Simulation summary

Ti2RuC (P63/mmc) by PBEsol -> formation energy -0.6 eV/atom
HfPdPtAl (F-43m) by PBEsol -> formation energy -0.9 eV/atom
Cs2O (Pnma) by PBEsol -> formation energy -1.0 eV/atom; vs experimental value: Cs2O (hexagonal, R-3m): formation enthalpy = -346 kJ/mol (298 K)
LaPtGe2 (Cmcm) by r2SCAN (remark: doubtful: it includes the strain energy of another functional's geometry) -> formation energy -1.0 eV/atom